1. bilayer of H-MoSTe (Te-Mo-S from the bottom) on H-MoSTe (S-Mo-Te from the bottom) with its upper layer shifted 1/6 of the cell's long diagonal from AbA AbA stacking, sites lettered from the bottom, anions in capitals, AbA BcB is at 1/3: r²SCAN+rVV10 (remark: not checked against measurements) energy relative to AbA BcB stacking 37.48 meV per unit cell, interlayer gap Δz between the interfacial atomic planes 4.039 Å, potential step ΔV (upper minus lower vacuum) -2.7 mV